Computed values

Compound; Space group; System; Method; Remark; Result
LaY₄; I4/m, #87; -; rev-vdW-DF2; -; density of electronic states g(E) within roughly 0.2 eV on either side of the Fermi level 1.557 states/eV per atom
Ti₃S₃Se₂Te; R3, #146; under 2 GPa pressure; SOGGA11; -; density of electronic states g(E) within roughly 0.2 eV on either side of the Fermi level 0.318 states/eV per atom
LaRhP; I4₁md, #109; -; DFT-r2SCAN; -; "density of electronic states g(E) within roughly 0.2 eV on either side of the Fermi level 0.523 states/eV per atom; ħω_p (directional average) 3.208 eV; unscreened plasma energy in the basal plane 3.445 eV; ωp ∥ c 2.670 eV; bulk resistivity × MFP, directional mean 20.17 10⁻¹⁶ Ω m²; resistivity–mean free path product in the basal plane 17.55 10⁻¹⁶ Ω m²"
CuAl; Pm-3m, #221; +2.4% (001) biaxial strain, out-of-plane dimension fixed; DFT-HSE06; -; "density of electronic states g(E) within roughly 0.2 eV on either side of the Fermi level 0.308 states/eV per atom; Fermi-surface average of vF 9.175 10⁵ m/s; average in-plane normal stress (+ tensile, − compressive) 4.514 GPa"
SrLaAg₂Ga₂; P-3m1, #164; -; WC; -; density of electronic states g(E) within roughly 0.2 eV on either side of the Fermi level 0.946 states/eV per atom
TiZrGeSe₆; R3, #146; -; DFT (LDA); -; density of electronic states g(E) within roughly 0.2 eV on either side of the Fermi level 0.425 states/eV per atom
ZrIrCoAl; F-43m, #216; (001) plane strained biaxially by +2.4%; PBEsol+SOC; -; "density of electronic states g(E) within roughly 0.2 eV on either side of the Fermi level 0.402 states/eV per atom; maximum site-projected spin moment 0.965 Bohr magnetons; largest orbital moment magnitude on any atom 0.023 Bohr magnetons"
Ta3PtN; Pmmm; -; DFT-HSE06; -; density of electronic states g(E) within roughly 0.2 eV on either side of the Fermi level 0.462 states/eV per atom
Cr₄N; Cmmm, #65; under 7.5 GPa pressure; AM05; -; density of electronic states g(E) within roughly 0.2 eV on either side of the Fermi level 1.029 states/eV per atom
ordered Hf₀.₅Ti₀.₅PdCuAl; P-4m2, #115; -; DFT-r2SCAN; -; density of electronic states g(E) within roughly 0.2 eV on either side of the Fermi level 0.435 states/eV per atom
trinickel carbide; R-3c, #167; (0001) plane strained biaxially by +2.4%; rev-vdW-DF2; -; "density of electronic states g(E) within roughly 0.2 eV on either side of the Fermi level 0.646 states/eV per atom; total energy per atom referenced to zero strain 8.630 meV/atom; average in-plane normal stress (+ tensile, − compressive) 5.843 GPa"
W2CuPd3; Pmm2; on the lattice of W2PtPd3; DFT-r2SCAN; -; density of electronic states g(E) within roughly 0.2 eV on either side of the Fermi level 0.551 states/eV per atom
ordered In₀.₂₅Ga₀.₇₅As₀.₅Sb₀.₅; R3m, #160; lattice fixed to that of InAl₃As₂Sb₂; DFT-r2SCAN; -; density of electronic states g(E) within roughly 0.2 eV on either side of the Fermi level 0.024 states/eV per atom
Cu₆In₂N; Fm-3m, #225; -; DFT-PBEsol; doubtful; density of electronic states g(E) within roughly 0.2 eV on either side of the Fermi level 0.478 states/eV per atom
Y2C electride; R-3m; -; DFT (LDA); -; "density of electronic states g(E) within roughly 0.2 eV on either side of the Fermi level 0.950 states/eV per atom; Fermi-surface average of vF 2.168 10⁵ m/s"
HfPdZnSi2; I-4m2; -; WC; -; density of electronic states g(E) within roughly 0.2 eV on either side of the Fermi level 0.280 states/eV per atom